{"formula": "Al2TiSi", "sg": "I-4m2, no. 119", "xc": "MACE-MPA-0 (machine-learned potential)", "E_form [eV atom⁻¹]": -0.40}
{"formula": "ScCuPb", "sg": "F-43m", "case": "on the lattice of ScAuPb", "xc": "HSE", "near-Fermi-level density of states (DOS, window half-width ≈ 0.2 eV) [states/eV per atom]": 0.133}
{"formula": "NiCuRu2", "sg": "Pmm2, no. 25", "xc": "r²SCAN", "near-Fermi-level density of states (DOS, window half-width ≈ 0.2 eV) [states/eV per atom]": 0.885, "average v_F [10⁵ m/s]": 3.598, "polarization-averaged intraband plasma energy [eV]": 5.679, "bulk resistivity × MFP, directional mean [10⁻¹⁶ Ω m²]": 6.760}
{"formula": "CdNi6Ta", "sg": "P4/mmm, no. 123", "xc": "rev-vdW-DF2", "average volume per atom [Å³ per atom]": 12.4}
{"formula": "IrAgS2", "sg": "P-3m1, no. 164", "xc": "GAM", "remark": "doubtful", "⟨ε_∞⟩": 14.95, "polarization-averaged long-wavelength refractive index": 3.866}
{"formula": "Zr3Te2Se", "sg": "R32, no. 155", "xc": "LDA", "average volume per atom [Å³ per atom]": 21.7}
{"formula": "In2Ni", "sg": "P4/mmm, no. 123", "xc": "MS1", "near-Fermi-level density of states (DOS, window half-width ≈ 0.2 eV) [states/eV per atom]": 0.503, "average v_F [10⁵ m/s]": 7.443}
{"formula": "Al3AsSb2", "sg": "I-4m2, no. 119", "xc": "PET-OMAD-S+D3(BJ) (machine-learned potential)", "VRH shear modulus G [GPa]": 30.24, "Young's modulus (Voigt–Reuss–Hill average) [GPa]": 77.72, "elastic stiffness coefficient c11 [GPa]": 107.0, "elastic stiffness coefficient c12 [GPa]": 27.63, "elastic stiffness coefficient c13 [GPa]": 46.69, "elastic stiffness coefficient c33 [GPa]": 86.17}
{"formula": "HfSrSe3", "sg": "P-1, no. 2", "xc": "r²SCAN", "calculated E_g (direct) [eV]": 0.715}
{"formula": "K2PdS2", "sg": "Cmc21", "xc": "GGA-PBEsol", "electron effective mass [mₑ]": 0.74}
{"formula": "zinc-blende Si0.5Ge0.5", "case": "sheared by +4.5% between the [001] and [110] axes", "xc": "GFN1-xTB (tight binding)", "E_strain [meV atom⁻¹]": 7.069, "stress in shear [GPa]": 2.184}
{"formula": "Bi2LaO4Br", "sg": "P4/mmm, no. 123", "xc": "r2SCAN+D3(BJ)-ATM", "ε(0)": 30.0}